1. ordered GeTe₀.₅Se₀.₅ [R3m, rhombohedral]: r²SCAN volume 25.8 Å³ per atom
2. Ga₈Pd₃Tb₃(011) [Imm2, orthorhombic]: r²SCAN surface energy 1.22 J m⁻²